- RbNa2Cu3P2 (space group R-3m): r2SCAN cell volume per atom 20.3 Å³ per atom
- MnSc5Nb6O24 (space group P-1): r2SCAN cell volume per atom 11.5 Å³ per atom
- Hf2Ta2Cu2Ge2Si4SeS (space group P4mm): r2SCAN cell volume per atom 15.8 Å³ per atom
- Ca2Si3O8 (space group P2_1/c): r2SCAN cell volume per atom 13.2 Å³ per atom
- Zn3GaS4Cl (space group I-4): r²SCAN+rVV10 cell volume per atom 20.7 Å³ per atom
- VWC (space group Pna21): r2SCAN cell volume per atom 11.6 Å³ per atom
- Hg3InAsSF4 (space group P3m1): r2SCAN cell volume per atom 21.6 Å³ per atom
- Ba2La7As3Se6 (space group I4/mmm): r2SCAN cell volume per atom 30.5 Å³ per atom
- Ta14S29 (space group P1): r²SCAN+rVV10 cell volume per atom 20.1 Å³ per atom
- Dy2Ru2O7 (space group Fd-3m): r2SCAN cell volume per atom 11.8 Å³ per atom
- PbCu7W8O32 (space group P1): r²SCAN+U cell volume per atom 11.6 Å³ per atom
- MnCu3As2 (space group P4mm): r2SCAN cell volume per atom 14.6 Å³ per atom